Mo₃Sc₂Ge₄ in Pnma
functional: DFT (r2SCAN)
integrated solar absorptance A_sol of an optically flat surface: 47 %
LSPR quality factor −ε′/ε″ (λ = 250 nm): 0.00
spectral reflectance at 250 nm: 41 %
daylight transmittance at a film thickness of 10 nm: 19 %
polarization contrast in reflectance at 250 nm: 4 points
ratio of the two largest principal plasma energies (smaller/larger): 0.77

zinc-blende BP in F-43m, (110) surface
functional: DFT (r2SCAN)
ionization potential: 5.68 eV

NiLiSb in F4̄3m
functional: DFT-PBEsol
calculated E_gap: 0.00 eV

LiZr3SbTe3 in P21/m
functional: r²SCAN+rVV10
signed spin polarisation of the current (majority +, minority −): 0.0 %
RMS Fermi velocity vF,rms: 2.73 10⁵ m/s
ħω_p (minimum over directions): 1.22 eV
ρ × λ: 84.7 10⁻¹⁶ Ω m²
resistivity × electron MFP, best axis: 75.2 10⁻¹⁶ Ω m²
ρ0λ along the worst transport axis: 90.9 10⁻¹⁶ Ω m²

HfNF in R3̄m
functional: r²SCAN+rVV10
min ω_opt(Γ): 118 cm⁻¹
highest Γ-point phonon frequency including LO–TO splitting: 748 cm⁻¹
lowest principal static relative permittivity: 17.36

BeKBO₃ in C2/m
functional: DFT (r2SCAN)
magnetization M: 0.00 Bohr magnetons per atom

Zn₁₀Cs₂P₃Br₁₃ in Cm
functional: r²SCAN+rVV10
formation energy: -0.98 eV per atom

SbTeI in F4̄3m
functional: r²SCAN+rVV10
hole effective mass in the heaviest direction: 2.28 m_e
vertical energy spacing from the valence band edge to the next band below: 0.33 eV
minimum energy separation to the next conduction band for states near the CBM: 0.55 eV
minimum energy spacing between the highest and second-highest valence bands near the band edge: 0.00 eV
maximum electron or hole effective mass over all directions: 2.28 m_e
greater of the density-of-states masses mde and mdh: 12.24 m_e

PaLa₂AgO₆ in P6₃/mmc, temperature: 300
functional: Boltzmann equation in PET-MAD, on a structure that the potential relaxed and DFT didn't
average lattice thermal conductivity at room temperature from the Boltzmann transport equation with a machine-learned potential: 7.10 W m-1 K-1
lattice thermal conductivity along the most conductive direction at room temperature from the Boltzmann transport equation with a machine-learned potential: 10.93 W m-1 K-1
Boltzmann-transport lattice thermal conductivity κl along the poorest-conducting direction at room temperature from a machine-learned force field: 5.18 W m-1 K-1
highest-to-lowest directional ratio of lattice thermal conductivity κl at room temperature obtained by solving the BTE with a machine learning potential (MLP): 2.11
isotropic average of κl at room temperature in the absence of isotopic disorder (MLFF-based Boltzmann transport calculation): 7.17 W m-1 K-1
average phonon linewidth as a percentage of frequency at room temperature from a BTE calculation with a machine learning potential (MLP): 2.6 %

Tl₂AcRa in Fm3̄m
functional: DFT (r2SCAN)
formation energy: -0.38 eV per atom

Zn₄NbZr in F4̄3m
functional: DFT (r2SCAN)
magnetization M: 0.00 Bohr magnetons per atom

SnNa₂F₆ in I4/m
functional: r²SCAN+rVV10
magnetization M: 0.00 Bohr magnetons per atom

Na₃PO₄ in P2₁3
functional: DFT (r2SCAN)
remark: without LO-TO splitting
maximum zone-center phonon frequency (no LO-TO splitting): 1112 cm⁻¹

Au₂Zr in I4/mmm
functional: DFT (r2SCAN)
remark: the magnetic order is undecided
magnetization M: 0.00 Bohr magnetons per atom

CsW4S8 in P-1
functional: DFT (r2SCAN)
mass per unit volume: 5.71 g/cm³
energy above the lowest-energy combination of other phases: 28 meV per atom
E_coh per atom: 5.25 eV per atom
Fermi-level density of states: 0.11 per eV per atom

Sc₂GeTe in R3̄m
functional: DFT (r2SCAN)
electrical resistivity due to phonon scattering at room temperature in the direction of highest conductivity, calculated with r²SCAN: 23.86 μΩ-cm
resistivity anisotropy ρ_max/ρ_min (r2SCAN): 1.06
ρph(77 K) from Ziman's formula with r2SCAN: 3.03 μΩ-cm
r2SCAN relative temperature coefficient of the electron-phonon resistivity, d(ln ρ)/dT, at room temperature: 0.38 % per K
Drude relaxation time at room temperature (r2SCAN): 42.8 fs
r2SCAN plasma frequency: 2.17 eV

HfNbS4 in P2/m
functional: DFT (r2SCAN)
formation energy: -1.44 eV per atom

Cs2(CN)(N3) in Pnma
functional: G0W0 with the Bethe-Salpeter equation (from r²SCAN)
calculated G0W0+BSE optical gap: 4.79 eV
lowest G₀W₀-BSE excitation energy at Q = 0: 4.79 eV
calculated exciton binding energy included in the optical gap: 2.89 eV

RbCuO2 in Cmcm
functional: an independent-particle absorption spectrum (r²SCAN, shifted to HSE06's gap)
ε∞ (IPA): 3.40
Δn(ω→0) in the IPA: 0.553
index of refraction n(λ → ∞) at the independent-particle level: 1.84
Abbe coefficient: 14.0
difference in optical absorption threshold between polarizations: 0.09 eV
calculated optical absorption edge minus bandgap: 0.48 eV

TiCs₂OF₄ in P4mm
functional: DFT (r2SCAN)
formation energy: -3.37 eV per atom

AgPO₃ in P2₁/c
functional: DFT (r2SCAN)
electronic dielectric constant: 3.17

Cd₂LiSbI₂ in I4̄m2
functional: r²SCAN+rVV10
electron Fröhlich coupling constant α: 0.76
large-polaron binding energy Ep (electrons): 13.1 meV
dimensionless Fröhlich parameter α (holes): 1.94
Fröhlich polaron binding energy for holes: 35.3 meV
⟨ħω_LO⟩: 17 meV
static dielectric constant used in the polaron calculation: 9.1

Nb₂SbO₇F in Cmmm
functional: r²SCAN+rVV10
magnetization M: 0.00 Bohr magnetons per atom

CeBaNaSbO₆ in F4̄3m
functional: r²SCAN+rVV10
mass per unit volume: 5.84 g/cm³
energy above the lowest-energy combination of other phases: 66 meV per atom
E_coh per atom: 5.43 eV per atom